DFT results

Q: What does PET-OMAD-S (machine-learned potential) give for GaAl3N2P2 (space group Cm, no. 8)?
A: The volume is 15.0 Å³ per atom.

Q: What does r2SCAN meta-GGA give for Sc6PAs5 (space group C2/m, no. 12)?
A: The enthalpy of formation is -1.63 eV per atom.

Q: What does r2SCAN meta-GGA give for Ta4GaTe4S4 (space group F-43m, no. 216)?
A: The volume is 24.9 Å³ per atom.

Task: estimate the DFT (PBEsol) result for the Ta-Ru-Ni-Sn compound Ta2RuNiSn2 (space group I-42d, no. 122).
Answer: bulk elastic modulus 174 GPa